Simulation summary

monoclinic Ba4SbBr3 (#13)
functional: HSE06
calculated band-gap energy: 0.00 eV

monoclinic K2AcPuO6 (#14)
functional: HSE06
calculated band-gap energy: 3.22 eV

monoclinic Cs6AlSb3 (#11)
functional: HSE06
calculated band-gap energy: 1.25 eV

monoclinic Sc6C2OS3 (#12)
functional: HSE06
calculated band-gap energy: 0.00 eV

monoclinic Ba2Ag2TeSe2 (#12)
functional: HSE06
calculated band-gap energy: 1.71 eV

triclinic Ba2CrN3 (#2)
functional: HSE06
calculated band-gap energy: 1.66 eV

rhombohedral K3Mn2O8 (#166)
functional: HSE06
calculated band-gap energy: 0.18 eV

trigonal GaSb4Te7 (#164)
functional: r²SCAN+rVV10
calculated band-gap energy: 0.00 eV